First-principles data

Within r²SCAN + spin-orbit coupling, conduction electrons in Sr3Be2O5 (space group No. 14) is found to have a peak thermoelectric power factor per relaxation time at 300 K of 2.9 ×10¹⁰ W/(m K² s), a peak thermoelectric power factor per relaxation time at 600 K of 8.0 ×10¹⁰ W/(m K² s) and a peak thermoelectric power factor per relaxation time at 900 K of 15 ×10¹⁰ W/(m K² s).

Holes in KNaSe (space group Pnma) was studied in HSE06 + spin-orbit coupling, where its peak thermoelectric power factor per relaxation time at 300 K equals 7.6 ×10¹⁰ W/(m K² s), its peak thermoelectric power factor per relaxation time at 600 K equals 15 ×10¹⁰ W/(m K² s) and its peak thermoelectric power factor per relaxation time at 900 K equals 19 ×10¹⁰ W/(m K² s).

Conduction electrons in galena (PbS) (space group No. 225) was studied in HSE06 + spin-orbit coupling, where its maximum PF/τ at 600 K with a Seebeck coefficient of at least 100 μV/K in magnitude equals 15 ×10¹⁰ W/(m K² s) and its maximum PF/τ at 900 K with a Seebeck coefficient of at least 100 μV/K in magnitude equals 36 ×10¹⁰ W/(m K² s).

Conduction electrons in Sr3SeS2 (space group No. 71) was studied in r²SCAN + spin-orbit coupling, where its peak thermoelectric power factor per relaxation time at 300 K equals 10 ×10¹⁰ W/(m K² s), its peak thermoelectric power factor per relaxation time at 600 K equals 28 ×10¹⁰ W/(m K² s) and its peak thermoelectric power factor per relaxation time at 900 K equals 49 ×10¹⁰ W/(m K² s).

Within HSE06 + spin-orbit coupling, holes in La2ReO5 (space group No. 87) is found to have a peak thermoelectric power factor per relaxation time at 300 K of 14 ×10¹⁰ W/(m K² s), a peak thermoelectric power factor per relaxation time at 600 K of 18 ×10¹⁰ W/(m K² s) and a peak thermoelectric power factor per relaxation time at 900 K of 19 ×10¹⁰ W/(m K² s).

Within r²SCAN + spin-orbit coupling, electrons in MgZnTe2 (space group P-4m2) is found to have a peak thermoelectric power factor per relaxation time at 300 K of 4.1 ×10¹⁰ W/(m K² s), a peak thermoelectric power factor per relaxation time at 600 K of 15 ×10¹⁰ W/(m K² s) and a peak thermoelectric power factor per relaxation time at 900 K of 36 ×10¹⁰ W/(m K² s).

Conduction electrons in ordered Mg0.25Zn0.75S (space group No. 215) was studied in HSE06 + spin-orbit coupling, where its peak thermoelectric power factor per relaxation time at 300 K equals 1.9 ×10¹⁰ W/(m K² s), its peak thermoelectric power factor per relaxation time at 600 K equals 5.2 ×10¹⁰ W/(m K² s) and its peak thermoelectric power factor per relaxation time at 900 K equals 9.3 ×10¹⁰ W/(m K² s).

Within HSE06 + spin-orbit coupling, conduction electrons in AgMg2InSe4 (space group No. 8) is found to have a peak thermoelectric power factor per relaxation time at 300 K of 1.6 ×10¹⁰ W/(m K² s), a peak thermoelectric power factor per relaxation time at 600 K of 4.4 ×10¹⁰ W/(m K² s) and a peak thermoelectric power factor per relaxation time at 900 K of 8.0 ×10¹⁰ W/(m K² s).

Conduction electrons in Li2O2 (space group No. 189) was studied in HSE06 + spin-orbit coupling, where its peak thermoelectric power factor per relaxation time at 300 K equals 38 ×10¹⁰ W/(m K² s), its peak thermoelectric power factor per relaxation time at 600 K equals 110 ×10¹⁰ W/(m K² s) and its peak thermoelectric power factor per relaxation time at 900 K equals 180 ×10¹⁰ W/(m K² s).

Holes in BaSn2O3 (space group No. 15) was studied in HSE06 + spin-orbit coupling, where its peak thermoelectric power factor per relaxation time at 300 K equals 9.3 ×10¹⁰ W/(m K² s), its peak thermoelectric power factor per relaxation time at 600 K equals 21 ×10¹⁰ W/(m K² s) and its peak thermoelectric power factor per relaxation time at 900 K equals 34 ×10¹⁰ W/(m K² s).

Holes in ordered Ga0.5Al0.5N (space group No. 156) was studied in HSE06 + spin-orbit coupling, where its maximum PF/τ at 300 K with a Seebeck coefficient of at least 100 μV/K in magnitude equals 12 ×10¹⁰ W/(m K² s).

Holes in TiSe3 (space group P21/m) was studied in r²SCAN + spin-orbit coupling (remark: The undoped crystal's own electrons and holes change the coefficient by 10 μV/K or more up to 10¹⁹ per cm³ at 300 K, up to 10²⁰ at 600 K and up to 10²⁰ at 900 K, and the second set's often at heavier doping and lower temperature too. Those values, of which some even have their sign reversed, hang on the gap, and on giving electrons and holes the same relaxation time. r2SCAN usually makes a gap too narrow. HSE06 gives these bands a gap of 0.46 eV), where its peak thermoelectric power factor per relaxation time at 300 K equals 6.8 ×10¹⁰ W/(m K² s), its peak thermoelectric power factor per relaxation time at 600 K equals 20 ×10¹⁰ W/(m K² s) and its peak thermoelectric power factor per relaxation time at 900 K equals 30 ×10¹⁰ W/(m K² s).